- OH-terminated amorphous HfO2 (6.7 OH nm⁻²), reaction O-H* + HfCl4 → O-HfCl3* + HCl at a full inhibitor layer of bis(dimethylamino)dimethylsilane (bound by SiMe2(NMe2)2 + H* → SiC4H12N* + C2H7N; 1.7 per nm²), 10 Pa gas pressure, 1.19 nm² cell: transition-state theory on HSE06-D3(BJ)//r²SCAN+rVV10 (remark: not checked against measurements; one patch of a glass that a learned potential made; other bonds change too; with estimated vibrations) log10 of the net rate per site in s⁻¹, ignoring competing reactions (150 °C) -5.5, log10 of the net rate per site in s⁻¹, ignoring competing reactions (250 °C) -1.9, log10 of the net rate per site in s⁻¹, ignoring competing reactions (350 °C) 0.5
- amorphous Si3N4 with 4.3 NH2 and 4.3 NH per nm², reaction RuO4 → RuO4* (in which the surface's Si-N bond parts) at a full inhibitor layer of acetylacetone (enol) (bound by Hacac + NH2* → C5H7O2* + NH3; 3.4 per nm²), 1.16 nm² cell, gas at 10 Pa: transition-state theory on rev-vdW-DF2//r²SCAN+rVV10 (remark: not checked against measurements; from a constrained structure, not a true saddle; its edge-sharing tetrahedra may be unusually reactive; one patch of a glass that a learned potential made; the final products' energy is unknown; the slab has a lower form; with estimated vibrations) log10 of the net rate per site in s⁻¹, ignoring competing reactions (150 °C) -31.6, log10 of the net rate per site in s⁻¹, ignoring competing reactions (250 °C) -25.4, log10 of the net rate per site in s⁻¹, ignoring competing reactions (350 °C) -21.2
- OH-terminated amorphous Ta2O5 (4.7 OH nm⁻²), reaction O-H* + Ru(EtCp)(NC4H4) → O-Ru(NC4H4)* + EtCpH (Ru(EtCp)(NC4H4) = (ethylcyclopentadienyl)(pyrrolyl)ruthenium), 10 Pa gas pressure, 1.27 nm² cell: transition-state theory on HSE06-D3(BJ)//r²SCAN+rVV10 (remark: r2SCAN+rVV10 missed its lab check on sticking probabilities; one patch of a glass that a learned potential made; the product can fall back, so it assumes a further step that takes 1 s; the slab has a lower form; with estimated vibrations) log10 of the net rate per site in s⁻¹, ignoring competing reactions (150 °C) -21.0, log10 of the net rate per site in s⁻¹, ignoring competing reactions (250 °C) -13.8, log10 of the net rate per site in s⁻¹, ignoring competing reactions (350 °C) -8.9, log10 of the net rate per site in s⁻¹, ignoring competing reactions (450 °C) -5.8
- α-cristobalite SiO2(101) with 4.9 single silanols per nm², reaction O-H* + Ru(EtCp)2 → O-Ru(EtCp)* + EtCpH (Ru(EtCp)2 = bis(ethylcyclopentadienyl)ruthenium) at a full inhibitor layer of (dimethylamino)trimethylsilane (bound by SiMe3(NMe2) + H* → SiC3H9* + C2H7N; 2.5 per nm²), 1.63 nm² cell, gas at 10 Pa: transition-state theory on ωB97M-V//r²SCAN+rVV10 (remark: not checked against measurements; a higher saddle may lie on the way; with estimated vibrations) log10 of the net rate per site in s⁻¹, ignoring competing reactions (150 °C) -42.1, log10 of the net rate per site in s⁻¹, ignoring competing reactions (250 °C) -34.7, log10 of the net rate per site in s⁻¹, ignoring competing reactions (350 °C) -29.6
- OH-terminated amorphous Al2O3 (7.2 OH nm⁻²), reaction WF6 → WF5* + F* at a full inhibitor layer of aniline (bound by aniline + OH* → C6H6N* + H2O; 4.5 per nm²), 10 Pa gas pressure, 1.11 nm² cell: transition-state theory on r²SCAN+rVV10 (remark: not checked against measurements; a higher saddle may lie on the way; one patch of a glass that a learned potential made; the product can fall back, so it assumes a further step that takes 1 s; the slab has a lower form; with estimated vibrations) log10 of the net rate per site in s⁻¹, ignoring competing reactions (250 °C) -31.8, log10 of the net rate per site in s⁻¹, ignoring competing reactions (400 °C) -27.6, log10 of the net rate per site in s⁻¹, ignoring competing reactions (550 °C) -25.0
- bare Cu(110) slab, reaction SiMe3(NMe2) → C5H14NSi* + H* (by C-H scission; SiMe3(NMe2) = (dimethylamino)trimethylsilane), 10 Pa gas pressure, 1.08 nm² cell: transition-state theory on r²SCAN+rVV10 (remark: this method missed its lab check on sticking probabilities; assumes that the H is carried off) log10 of the net rate per site in s⁻¹, ignoring competing reactions (150 °C) 1.8, log10 of the net rate per site in s⁻¹, ignoring competing reactions (250 °C) 1.9, log10 of the net rate per site in s⁻¹, ignoring competing reactions (350 °C) 1.3, log10 of the net rate per site in s⁻¹, ignoring competing reactions (450 °C) 0.9
- bare Ru(0001) slab, reaction Hacac → C5H7O2* + H* (by C-H scission; Hacac = acetylacetone (enol)), 10 Pa gas pressure, 1.01 nm² cell: transition-state theory on r²SCAN+rVV10 (remark: this method missed its lab check on sticking probabilities) log10 of the net rate per site in s⁻¹, ignoring competing reactions (150 °C) 4.4, log10 of the net rate per site in s⁻¹, ignoring competing reactions (250 °C) 4.4, log10 of the net rate per site in s⁻¹, ignoring competing reactions (350 °C) 4.3, log10 of the net rate per site in s⁻¹, ignoring competing reactions (450 °C) 4.3
- bare W(110), reaction MoCl5 → MoCl4* + Cl* at a full inhibitor layer of diethyl disulfide (bound by Et2S2 → 2 C2H5S*; 2.7 per nm²), less one molecule per cell,, 1.48 nm² cell, gas at 10 Pa: transition-state theory on optB88-vdW//r²SCAN+rVV10 (remark: not checked against measurements; from a constrained structure, not a true saddle; the inhibitors move aside, over an unknown barrier; the product can fall back, so it assumes a further step that takes 1 s; with estimated vibrations) log10 of the net rate per site in s⁻¹, ignoring competing reactions (250 °C) -4.5, log10 of the net rate per site in s⁻¹, ignoring competing reactions (400 °C) -3.3, log10 of the net rate per site in s⁻¹, ignoring competing reactions (550 °C) -2.5